{"compound": "ZrTi3Si4", "space_group": "Cmc21", "method": "MACE-MPA-0 (machine-learned potential)", "remark": "without LO-TO splitting", "maximum zone-center phonon frequency (no LO-TO splitting) [cm-1]": 438}
{"compound": "ordered Sn1.5Ge0.5C", "space_group": "I-4m2", "system": "+1% uniaxial strain along [110]", "method": "GGA-PBE", "remark": "doubtful", "near-Fermi-level density of states (DOS, window half-width ≈ 0.2 eV) [states/eV per atom]": 0.087}